Task: estimate the r²SCAN result for Li3Cd4VS8 (space group P-4).
Answer: formation energy -0.99 eV per atom

Q: What does r2SCAN+U+rVV10 give for Bi2Fe2O5 (space group P3)?
A: The magnetic moment is 0.00 μB per atom.